Simulation summary

* an O vacancy near the interface of nitrided SiO2 on the polar faces of 4H-SiC, 0.6 Å into the amorphous SiO2 from interface 2, the C face, (000-1), of 4H-SiC against nitrided SiO2, at a site bonded to 1 C + 1 Si: HSE06 (remark: one site in one model; one charge is only metastable; this method missed its lab check) vertical level above valence band of 4H-SiC (charge -2 to -1) 2.29 eV, relaxation energy after the vertical transition (charge -2 to -1) 1.35 eV, mass-weighted displacement ΔQ between the charge states (-1/-2) 2.9 amu^½ Å